Calculated properties

ordered W0.25Mo0.75N in P-3m1, No. 164; DFT-r2SCAN; density of states within about 0.4 eV of the Fermi level: 0.387 states/eV per atom
HfTiGa2As2 in C2, No. 5, point defect Nb_Ti, 1 in 6; DFT-PBEsol; density of states within about 0.4 eV of the Fermi level: 0.309 states/eV per atom